r²SCAN+rVV10 with HSE06 band edges gives a Ti5Te4(110) [I4/m]/NaI(100) [Fm-3m] stack (remark: this method failed a lab check: a barrier's change between two metals on one substrate) an electron barrier of 1.92 eV and a hole barrier of 2.54 eV. r²SCAN+rVV10 with HSE06 band edges predicts that Cmcm TiSi2(010) on Pm-3m Ca3SnO(110), fit 2 (remark: this method failed a lab check: a barrier's change between two metals on one substrate) has an electron barrier of 0.776 eV and a hole barrier of -0.536 eV. r²SCAN+rVV10 with HSE06 band edges predicts that an Ir3Si(001) [I4/mcm]/Y2Ti2O7(100) [Fd-3m] stack (remark: this method failed a lab check: a barrier's change between two metals on one substrate) has an electron barrier of 1.68 eV and a hole barrier of 2.82 eV. r²SCAN+rVV10 with HSE06 band edges gives a Ta(110) [Im-3m]/CaF2(111) [Fm-3m] stack (remark: this method failed a lab check: a barrier's change between two metals on one substrate) an electron barrier of 2.92 eV and a hole barrier of 6.58 eV. r²SCAN+rVV10 with HSE06 band edges gives a MgCu2(100) [Fd-3m]/AlF3(01-12) [R-3c] stack (remark: this method failed a lab check: a barrier's change between two metals on one substrate) an electron barrier of 3.56 eV and a hole barrier of 7.18 eV. r²SCAN+rVV10 with HSE06 band edges predicts that a V2AlC(0001) [P6_3/mmc]/WSe2(0001) [P6_3/mmc] stack (remark: this method failed a lab check: a barrier's change between two metals on one substrate) has an electron barrier of 0.503 eV and a hole barrier of 0.913 eV. r²SCAN+rVV10 with HSE06 band edges predicts that 1L-α-In2Se3 (tetrahedral In down) on a Cu(111) electrode (remark: this method failed a lab check: a barrier's change between two contacts, against spectra) has an electron barrier of 0.289 eV and a hole barrier of 1.25 eV. r²SCAN+rVV10 with HSE06 band edges predicts that a Ti4O5(101) [I4/m]/Si(111) [Fd-3m] stack (remark: this method failed a lab check: a barrier's change between two metals on one substrate) has an electron barrier of 0.368 eV and a hole barrier of 0.747 eV. r²SCAN+rVV10 with HSE06 band edges predicts that 1L-WSSe (Se side down) on an In(001) electrode (remark: this method failed a lab check: a barrier's change between two contacts, against spectra) has an electron barrier of 0.822 eV and a hole barrier of 1.11 eV. r²SCAN+rVV10 with HSE06 band edges gives a CoGe(100) [C2/m]/BeSiN2(120) [Pna2_1] stack (remark: this method failed a lab check: a barrier's change between two metals on one substrate) an electron barrier of 3.53 eV and a hole barrier of 2.97 eV. r²SCAN+rVV10 with HSE06 band edges gives Re(0001) on LaAlO3(11−20) (rhombohedral perovskite structure) an electron barrier of 1.49 eV. r²SCAN with HSE06 band edges gives the Eu/In2AsP(001) interface (remark: this method failed a lab check: a barrier's change between two contacts on one III–V crystal; this method failed a lab check: a barrier's change between two nitrides or other such compounds on Si or Ge) an electron barrier of -0.661 eV and a hole barrier of 1.41 eV.